{"formula": "tetragonal Rh₂TeO₆", "sg": "P4₂/mnm", "case": "p-type carriers", "xc": "r2SCAN + SOC", "remark": "The undoped crystal's own electrons and holes change the coefficient by 10 μV/K or more up to 10²⁰ per cm³ at 300 K, up to 10²¹ at 600 K and up to 10²¹ at 900 K, and the second set's often at heavier doping and lower temperature too. Those values, of which some even have their sign reversed, hang on the gap, and on giving electrons and holes the same relaxation time. r2SCAN usually makes a gap too narrow. HSE06 gives these bands a gap of 1.51 eV", "thermopower S with 1e+18 carriers/cm³ at 900 K [μV/K]": -142, "thermopower S with 1e+19 carriers/cm³ at 900 K [μV/K]": -142, "thermopower S with 1e+20 carriers/cm³ at 900 K [μV/K]": -138, "thermopower S with 1e+21 carriers/cm³ at 900 K [μV/K]": -48}